DFT results

At the ωB97M-V/SMD//B3LYP-D4 level, the first intermediate in the aqueous oxidation of the Si-As bond of SiH2(OH)-AsH2 (a cluster model of arsenic-doped silicon) by H2O2 with F⁻ (3 further explicit waters, etchant at 1 mol/L, its parts already together, multistep oxidation; at this point: adduct) shows a Si-As Wiberg bond order (bond to the leaving group) of 0.62, a partial charge on the central Si from IAO population analysis of 1.19 e, an IAO partial charge of the leaving arsenic atom of -0.34 e and a bond order (Wiberg) of the new Si–F linkage of 0.44.